{"compound": "cubic Mg3O4Zn", "space_group": "Pm-3m", "system": "+2% biaxial strain in the (001) plane, other dimensions held", "method": "PET-MAD-S 1.6 (machine-learned potential)", "energy relative to the unstrained structure [meV atom⁻¹]": 8.323, "half-trace of the in-plane stress tensor (compression negative) [GPa]": 6.692}
{"compound": "orthorhombic CuLa2Pt", "space_group": "Amm2", "system": "-2.4% biaxial strain in the (100) plane", "method": "MACE-MPA-0 (machine-learned potential)", "remark": "without LO-TO splitting", "ω_max(Γ) [cm^-1]": 123}
{"compound": "cubic Cu3LiTe4Ti", "space_group": "P-43m", "method": "HSEsol+SOC", "isotropic Poisson ratio (VRH)": 0.331, "speed of sound (longitudinal, polycrystalline) [km s⁻¹]": 3.306, "polycrystalline shear wave velocity [km s⁻¹]": 1.661, "elastic Debye temperature θD [K]": 191.1}
{"compound": "trigonal Mo2Se2Te4W", "space_group": "P3m1", "system": "+1% biaxial strain in the (0001) plane", "method": "r2SCAN+rVV10+SOC", "volume [Å^3/atom]": 25.0}
{"compound": "orthorhombic AlSr2Zn2", "space_group": "Immm", "method": "PET-MAD-S 1.6 (machine-learned potential)", "formation energy from the elements [eV/atom]": -0.27}
{"compound": "tetragonal HfO4Sn", "space_group": "P-421m", "method": "BLYP", "formation energy from the elements [eV/atom]": -2.64}
{"compound": "Au2SiSe3", "space_group": "Cmc21", "method": "PBEsol", "remark": "doubtful", "direction-averaged optical dielectric constant": 8.263, "long-wavelength index of refraction (isotropic average)": 2.875}
{"compound": "monoclinic BF2", "space_group": "P21/c", "system": "at 2 GPa", "method": "HSE06+D3", "remark": "doubtful: it relaxed to a cell whose proportions differ from the given one's by over 8%", "theoretical VBM–CBM gap [eV]": 6.79}
{"compound": "Sc2Tl2SSe3", "space_group": "P3m1", "method": "PET-OMAD-S (machine-learned potential)", "volume [Å^3/atom]": 24.2}
{"compound": "rhombohedral AsCdPPb", "space_group": "R3m", "system": "on the lattice of CdSnPAs", "method": "PBEsol", "theoretical VBM–CBM gap [eV]": 0.00}
{"compound": "rock salt calcium selenide", "system": "+1.5% uniaxial strain along [111]", "measured": "unstrained CaSe (NaCl structure, Fm-3m): band gap = 3.85 eV (2 K, indirect, X-Gamma)", "method": "HSE06", "theoretical VBM–CBM gap [eV]": 3.02}
{"compound": "hexagonal B8TiY3", "space_group": "P6/mmm", "method": "PET-OMAD-S (machine-learned potential)", "elastic Debye temperature θD [K]": 834.6}
{"compound": "zinc blende aluminum phosphide", "space_group": "F-43m", "system": "+2% uniaxial strain along [110], other dimensions held", "measured": "unstrained AlP (F-43m): smallest direct gap = 3.62 eV", "method": "AM05", "theoretical minimum vertical band gap [eV]": 2.972}
{"compound": "hexagonal Br2HLu", "space_group": "P63/mmc", "method": "r2SCAN+D3(BJ)", "remark": "without LO-TO splitting", "ω_max(Γ) [cm^-1]": 1171}
{"compound": "tetragonal CaInLa2N", "space_group": "P4/mmm", "method": "HISS", "theoretical VBM–CBM gap [eV]": 0.00}
{"compound": "wurtzite magnesium selenide", "method": "PBEsol", "remark": "without LO-TO splitting", "ω_max(Γ) [cm^-1]": 289}